DFT results

Compound & Symmetry & Theory & High-frequency dielectric constant ε$_∞$ used in the polaron model & Zero-frequency permittivity ε(0) used in polaron modelling \\
\hline
orthorhombic Ti$_2$O$_3$F$_2$ & Immm & r2SCAN & 4.29 & 35.3 \\